Simulation summary

crystal	symmetry	theory	G [GPa]	Young's modulus (Y) [GPa]
intermetallic WPt₂	Immm, no. 71	PBEsol	157	405
MnPd₁₅PS₁₅	P1, no. 1	r²SCAN	31	86
intermetallic MoRu₂	P6₃/mmc, no. 194	r²SCAN	142	370
magnesium zinc fluoride (Mg₂ZnF₆)	P4₂/mnm, no. 136	r²SCAN	48	126
In₁₇RuMo₂SbO₃₆	P1, no. 1	r²SCAN	60	160
sodium bismuth sulfide (NaBiS₂)	Fd-3m, no. 227	r2SCAN+rVV10	30	75
ThSiS₄	I4₁/acd, no. 142	r²SCAN	26	67
Cm₃TaO₇	C222₁, no. 20	r²SCAN	76	193